Simulation summary

hybrid DFT (HSE06) gives orthorhombic yttrium gold germanide (Y$_2$AuGe) [No. 38] (on the lattice of Y2PdGe) (remark: without LO-TO splitting) a highest-frequency Γ mode without LO–TO splitting of 203 cm^-1. DFT (r2SCAN) gives trigonal barium indium arsenide (BaInAs) [No. 156] an electron effective mass of 0.48 m_e. PET-MAD-S 1.6 (machine-learned potential) gives cubic ordered Mg$_{0.5}$Zn$_{0.5}$KF$_3$ [No. 225] an average volume per atom of 13 Å³/atom. DFT (r2SCAN) gives Hf2TiNbGe2 [P-4m2] a DOS within ~0.2 eV of E$_F$ of 0.518 states/eV per atom, a direction-averaged Drude plasma frequency of 3.745 eV, an ab-plane unscreened plasma frequency of 3.972 eV, a Drude plasma frequency for light polarized along c of 3.244 eV, a (ρλ)_avg over directions of 15.81 10⁻¹⁶ Ω m² and a bulk resistivity × MFP, basal plane of 14.34 10⁻¹⁶ Ω m². DFT (r2SCAN) predicts that LaPdCuZn [R3m] (-3.6% biaxial strain in the (11-20) plane) has an average volume per atom of 19 Å³/atom. MACE-MPA-0 (machine-learned potential) predicts that Co2FeSi [Fm-3m] (-2.4% uniaxial strain along [001]) (remark: without LO-TO splitting) has a highest-frequency Γ mode without LO–TO splitting of 297 cm^-1. BEEF-vdW gives monoclinic ordered SrHf$_{0.5}$Zr$_{0.5}$P$_2$ [No. 10] an average volume per atom of 23 Å³/atom. HSEsol gives rhombohedral strontium gold germanide (Sr$_2$Au$_3$Ge) [No. 166] a calculated band gap of 0.0 eV. SCAN predicts that tetragonal potassium lanthanum zirconium oxide (KLaZr$_2$O$_6$) [No. 123] (remark: doubtful: it includes the strain energy of another functional's geometry) has an E$_{form}$ of -3.6 eV/atom. hybrid DFT (HSE06) gives monoclinic Sn$_2$SiGe$_3$ [No. 8] a lowest q = 0 optical phonon frequency ν$_{opt}$ (minus sign if imaginary) of 66.67 cm^-1. DFT (PBEsol) predicts that cubic RhRu intermetallic [No. 221] has a magnetic moment per atom of 0.2 μB/atom. EAM (force field) predicts that tetragonal FePd$_3$ intermetallic [No. 139] has an isotropic shear modulus μ (Hill approximation) of 56.00 GPa, a Young's modulus (Voigt–Reuss–Hill average) of 153.6 GPa, a c$_{11}$ of 240.7 GPa, a c$_{12}$ of 178.7 GPa, a c$_{13}$ of 177.8 GPa and a c$_{33}$ of 237.5 GPa. DFT (PBEsol) predicts that orthorhombic ordered Hg$_{0.5}$Zn$_{0.5}$S [No. 31] (remark: without LO-TO splitting) has a highest-frequency Γ mode without LO–TO splitting of 319 cm^-1. PET-OMat-S (machine-learned potential) gives Zr2Au3Ag [P4mm] an isotropic shear modulus μ (Hill approximation) of 35.17 GPa, a Young's modulus (Voigt–Reuss–Hill average) of 96.80 GPa, a c$_{11}$ of 146.2 GPa, a c$_{12}$ of 133.7 GPa, a c$_{13}$ of 98.39 GPa and a c$_{33}$ of 226.6 GPa. hybrid DFT (HSE06) gives tetragonal copper cadmium gallium telluride (CuCd$_2$GaTe$_4$) [No. 82] an E$_{form}$ of -0.5 eV/atom. DFT (PBEsol) predicts that hexagonal SrHOI [No. 186] has a c$_{13}$ of 16.29 GPa, a c$_{33}$ of 63.63 GPa, a c$_{44}$ of 7.96 GPa, a VRH Poisson's ratio of 0.324, an isotropic aggregate V$_P$ of 3.436 km s⁻¹ and a shear sound speed (polycrystalline) of 1.754 km s⁻¹.